Task: estimate the LDA result for the polar Pca2₁ phase of Hf0.5Zr0.5O2 with 3.12 cat.% Mn and compensating vacancies on 1.56% of O sites (zero external stress, one Zr16Hf15MnO63 SQS supercell, one domain, index 1 for the long axis and 3 for the polar axis, pointing along P relative to fluorite) (remark: not checked against measurements).
Answer: piezoelectric strain coefficient d33 -2.7 pm/V, piezoelectric strain coefficient d31 -0.8 pm/V, piezoelectric strain coefficient d32 -2.6 pm/V, piezoelectric strain coefficient d15 -1.6 pm/V, piezoelectric strain coefficient d24 8.8 pm/V and thin-film piezoelectric coefficient d33,f along c, substrate-clamped -3.88 pm/V

Task: estimate the r2SCAN result for beryllium- and zirconium-codoped wurtzite AlN, with 12.5% and 12.5% of cation sites occupied, respectively (0 GPa, Al36Be6Zr6N48 quasirandom supercell, single configuration, one polar domain) (remark: the same calculation in r2SCAN+rVV10 missed its lab check; linear only in small strains; functionals disagree widely).
Answer: piezoelectric strain coefficient d33 8.5 pm/V and thin-film piezoelectric coefficient d33,f along c, substrate-clamped 5.39 pm/V

Q: What does r2SCAN+rVV10 give for zinc- and zirconium-codoped wurtzite Al0.75Sc0.25N, with 4.17% and 4.17% of cation sites occupied, respectively (0 GPa, Al32Sc12Zr2Zn2N48 quasirandom supercell, single configuration, one polar domain) (remark: this method missed its lab check)?
A: The piezoelectric strain coefficient d33 is 17.9 pm/V, the piezoelectric strain coefficient d31 is -6.6 pm/V, the piezoelectric strain coefficient d15 is -3.0 pm/V and the thin-film piezoelectric coefficient d33,f along c, substrate-clamped is 10.29 pm/V.

Q: What does PBEsol give for wz-AlN:In (8.33 at.% of cations) with In in unbroken [0001] columns (Al44In4N48 supercell, cell relaxed to zero stress, no domain walls) (remark: the same calculation in r2SCAN+rVV10 missed its lab check)?
A: The piezoelectric strain coefficient d33 is 5.7 pm/V, the piezoelectric strain coefficient d31 is -2.5 pm/V, the piezoelectric strain coefficient d15 is -3.5 pm/V and the thin-film piezoelectric coefficient d33,f along c, substrate-clamped is 4.26 pm/V.